Computed values

crystal; symmetry; theory; result
Ba3Au3Ga; C2/m, #12; r2SCAN; ρλ along the worst axis 48.2 ×10⁻¹⁶ Ω m²
Sc2Pt4InGe; Amm2; r2SCAN; "shortest Pt–Ge distance 2.58 Å; shortest Pt–In distance 2.67 Å; shortest Sc–Pt distance 2.80 Å"